Computed values

[hybrid DFT (HSE06)] rhombohedral Ba4O6Zr (R-3c): optical dielectric constant = 3.83, optical index n = 1.96, Δn = 0.049, reflectance R (hν < E_g) = 0.105, electronic dipole polarizability = 23.4 Å³ per formula unit
[r2SCAN with spin–orbit coupling] triclinic AsSSi (P-1): Seebeck coefficient at zero doping and 900 K with 1/τ(E) ∝ DOS(E) = -179 μV K⁻¹
[DFT (r2SCAN)] Li4MoO5 (P-1), at 300 K: intragrain lattice thermal conductivity along a for a grain size of 100 nm = 2.6 W/(m K), lattice thermal conductivity along the b axis within a single 100 nm grain = 2.1 W/(m K), c-axis lattice thermal conductivity of a single 100 nm grain = 2.3 W/(m K)
[DFT (r2SCAN)] trigonal CsNO2 (cesium nitrite) (P3_121) (remark: without LO-TO splitting): highest-frequency Γ mode without LO–TO splitting = 1351 cm⁻¹
[DFT (r2SCAN)] monoclinic ZnMoO4 (zinc molybdate) (P2_1/c): NN Mo–O separation = 1.76 angstrom, NN Zn–O separation = 1.96 angstrom
[r2SCAN with spin–orbit coupling] orthorhombic BeSiN2 (Pna21), electrons: thermopower at 600 K for a doping level of 1e+18 cm⁻³ = -555 μV K⁻¹, thermopower at 600 K for a doping level of 1e+19 cm⁻³ = -358 μV K⁻¹, thermopower at 600 K for a doping level of 1e+20 cm⁻³ = -175 μV K⁻¹, thermopower at 600 K for a doping level of 1e+21 cm⁻³ = -87 μV K⁻¹
[DFT (r2SCAN)] rhombohedral Hf2N2Zr (R-3m): superconducting pairing gap = 0.018 meV, λ_L = 66 nm, coherence length ξ = 4400 nm, phonon-enhanced Sommerfeld coefficient = 4.1 mJ/(K² mol of formula units), total density of states at E_F (spin up + spin down) = 0.26 per eV per atom, free-carrier plasma frequency = 3.5 eV
[r2SCAN with spin–orbit coupling] KNO3 phase IV (Pnma), electrons (remark: The electrons are so heavy that they may hop rather than move in bands, which the calculation assumes): thermopower at 600 K for a doping level of 1e+18 cm⁻³ = -805 μV K⁻¹, thermopower at 600 K for a doping level of 1e+19 cm⁻³ = -606 μV K⁻¹, thermopower at 600 K for a doping level of 1e+20 cm⁻³ = -408 μV K⁻¹, thermopower at 600 K for a doping level of 1e+21 cm⁻³ = -208 μV K⁻¹
[HSE06 with spin–orbit coupling] orthorhombic Al2Cs2O10Si3 (Fdd2), electrons in the conduction band: thermopower at 600 K for a doping level of 1e+18 cm⁻³ = -481 μV K⁻¹, thermopower at 600 K for a doping level of 1e+19 cm⁻³ = -286 μV K⁻¹, thermopower at 600 K for a doping level of 1e+20 cm⁻³ = -114 μV K⁻¹
[DFT (r2SCAN)] xenotime terbium phosphate: Tb root mean square displacement (1D RMSD) at 298 K = 0.061 angstrom, P root mean square displacement (1D RMSD) at 298 K = 0.060 angstrom, O root mean square displacement (1D RMSD) at 298 K = 0.082 angstrom
[r2SCAN with spin–orbit coupling] BaAgAuGeSe4 (C2), holes (remark: The undoped crystal's own electrons and holes change the coefficient by 10 μV/K or more up to 10¹⁸ per cm³ at 600 K and up to 10¹⁹ at 900 K, and the second set's often at heavier doping and lower temperature too. Those values hang on the gap, and on giving electrons and holes the same relaxation time. r2SCAN usually makes a gap too narrow. HSE06 gives these bands a gap of 0.81 eV): maximum power factor per unit relaxation time (PF/τ) at room temperature = 3.0 ×10¹⁰ W/(m K² s), maximum power factor per unit relaxation time (PF/τ) at 600 K = 8.0 ×10¹⁰ W/(m K² s), maximum power factor per unit relaxation time (PF/τ) at 900 K = 14 ×10¹⁰ W/(m K² s)
[r2SCAN with spin–orbit coupling] GaS (P-6m2), electrons: thermopower at 900 K for a doping level of 1e+18 cm⁻³ = -718 μV K⁻¹, thermopower at 900 K for a doping level of 1e+19 cm⁻³ = -519 μV K⁻¹, thermopower at 900 K for a doping level of 1e+20 cm⁻³ = -322 μV K⁻¹, thermopower at 900 K for a doping level of 1e+21 cm⁻³ = -136 μV K⁻¹